According to r²SCAN+rVV10, a polar tetragonal (P4mm) PbTiO₃(001) slab between the (001) faces of two short-circuited chromium electrodes (16 cation planes thick, ending in TiO2 below and PbO above, bcc Cr strained to fit the film, abrupt single-domain model, polarized toward the top interface, planes counted from the interface that the polarization points away from) (remark: not checked against measurements) has a cation–anion polar displacement along the film normal in cation plane 13 of 0.32 Å, a cation–anion polar displacement along the film normal in cation plane 14 of 0.38 Å, a cation–anion polar displacement along the film normal in cation plane 15 of 0.35 Å and a cation–anion polar displacement along the film normal in cation plane 16 of 0.02 Å.